DFT results

[r2SCAN] amorphous ternary oxide containing indium and zinc in a mole ratio of 1 to 1, O atom (bonded to 1 In and 3 Zn at 2.00 to 2.06 Å), quenched, defect-free, sample ID 3 (remark: such values missed their lab check; a learned potential made the glass): ¹⁷O quadrupole coupling C_Q (eQV_zz/h) = -2.49 MHz, electric field gradient asymmetry parameter = 0.41
[transition-state theory on r²SCAN+rVV10] clean Ru(0001) surface, reaction [C2F3O2]* + Hf(NMe2)4 → NMe2* + [C2F3O2]Hf(NMe2)3* (Hf(NMe2)4 = tetrakis(dimethylamido)hafnium) at a full inhibitor layer of CF3COOH (bound by CF3COOH → C2O2F3* + ½ H2; 6.3 per nm²), less one molecule per cell,, 10 Pa gas pressure, 1.57 nm² cell (remark: not checked against measurements; from a constrained structure, not a true saddle; the adsorbed precursor is ionized, so this holds only at about one per cell; with estimated vibrations): lg(r_net / s⁻¹) per site, competing pathways excluded, T = 150 °C = -11.4, lg(r_net / s⁻¹) per site, competing pathways excluded, T = 250 °C = -10.5, lg(r_net / s⁻¹) per site, competing pathways excluded, T = 350 °C = -9.8